Calculations on the etch step HF(g) → F (on 1 Ti) + H (on 1 O) (HF splitting its H-F bond, starting over Ti and O) on clean anatase TiO2(101) (1.16 nm² cell) with r2SCAN+rVV10 yield an interatomic F-H distance in the activated complex (bond cleaved by the reaction) of 1.16 angstrom and a lower bound on the magnitude of the transition-state imaginary frequency of 773 cm-1.
With r2SCAN+rVV10, we obtain for the etch step HF(g) → F (on 1 In) + H (on 1 As) (HF splitting its H-F bond, starting over In and As) on bare (110) surface of In0.5Ga0.5As (1.46 nm² cell) (remark: the alloy is an ordered stand-in) a fluorine–hydrogen separation in the transition state for the bond that breaks of 1.40 angstrom and a TS imaginary frequency (lower bound) of 630 cm-1.
Calculations on the etch step HF(g) → F (on 1 Ag) + H (on 3 Ag) (HF breaking its H-F bond) on bare Ag(111) (1.15 nm² cell) with r2SCAN+rVV10 yield an interatomic F-H distance in the activated complex (bond cleaved by the reaction) of 1.46 angstrom and a lower bound on the magnitude of the transition-state imaginary frequency of 1082 cm-1.
Calculations on the etch step HF(g) → F (on 1 In) + H (on 1 O) (HF splitting its H-F bond, starting over Zn and O) on amorphous InGaZnO4 with 6.9 OH per nm² (1.16 nm² cell) with r2SCAN+rVV10 (remark: one patch of a glass that a learned potential made; the surface is metastable, as it has a lower form) yield an interatomic F-H distance in the activated complex (bond cleaved by the reaction) of 1.02 angstrom and a lower bound on the magnitude of the transition-state imaginary frequency of 55 cm-1.
With r2SCAN+rVV10, we obtain for the etch step HF(g) → F (on 3 Ru) + H (on 3 Ru) (HF breaking its H-F bond) on clean Ru(0001) (1.01 nm² cell) an interatomic F-H distance in the activated complex (bond cleaved by the reaction) of 1.28 angstrom and a lower bound on the magnitude of the transition-state imaginary frequency of 1150 cm-1.
Calculations on the etch step HF(g) → F (on 1 Al) + H (on 1 Al and 2 Ru) (HF breaking its H-F bond) on bare RuAl(110) (1.00 nm² cell) with r2SCAN+rVV10 (remark: r2SCAN+rVV10's magnetism here may be an artefact) yield an interatomic F-H distance in the activated complex (bond cleaved by the reaction) of 1.08 angstrom and a lower bound on the magnitude of the transition-state imaginary frequency of 360 cm-1.
Calculations on the etch step HF(g) → F (on 1 Ti) + H (on 1 C) (HF breaking its H-F bond) on bare TiC(100) surface (1.21 nm² cell) with r2SCAN+rVV10 yield an interatomic F-H distance in the activated complex (bond cleaved by the reaction) of 1.11 angstrom and a lower bound on the magnitude of the transition-state imaginary frequency of 536 cm-1.